PBE predicts that a sheet of Ge4H (with F for the outermost H) has an E_vac − E_VBM of 6.96 eV.

PBE gives an In2AsSb(11-20) slab in R-3m, #166 (6.2-Å-thick slab) a specific surface energy of 0.46 J m-2.

SevenNet-0 (machine-learned potential) predicts that Ir substituting for Pt (Ir_Pt) in orthorhombic platinum silicide (sublattice concentration 1/16) has a ΔE_sub of -0.20 eV.

PBE+D3(BJ) predicts that P substituting for S (P_S) (site 2 of 3) in MgHg4S5 in I-4m2, #119 (10% P-doped) (remark: doubtful) has a M_tot per cell of 0.329 μ_B and a maximum site-projected spin moment of 0.135 μ_B.

PBE gives La substituting for Ta in a sheet of TaWS4 (1 in 6) (remark: doubtful: it includes the strain energy of another functional's geometry) a ΔE_sub of 1.74 eV.

PBEsol predicts that CoAg in P4/mmm (remark: doubtful: the cell and its end members may not have kept one structure) has an alloy formation energy referenced to the Fm-3m phases of silver and cobalt of 461.2 meV/atom.

revTPSS gives HfZr3TiN5 in R3m, #160 (remark: doubtful: it includes the strain energy of another functional's geometry) a formation enthalpy of -1.84 eV atom⁻¹.

PBEsol predicts that a PtNiGe2(010) slab in P21/m, #11 (3.6-Å-thick slab) has a specific surface energy of 1.19 J m-2.

PBE predicts that a (11-20) slab of europium digermanide (EuGe2) in P6/mmm, #191 (6.6-Å-thick slab) (remark: doubtful) has a N(E) within ~0.2 eV of E_F of 1.123 states/eV per atom and a spin polarization around the Fermi energy of 61.95 %.

r2SCAN gives the (100) surface of Ga2BAsSb2 in Imm2 (4.0 Å film) a conduction band minimum below the vacuum level of 3.88 eV.

PBE gives a K2Au2GeSe4(010) slab in Fddd, #70 (14.0-Å-thick slab) a conduction band minimum below the vacuum level of 3.73 eV.

r2SCAN gives Si substituting for Al (Si_Al) (site 2 of 3) in GaAlN2 in Cm, #8 (sublattice concentration 1/9) a ΔE_sub of 3.04 eV.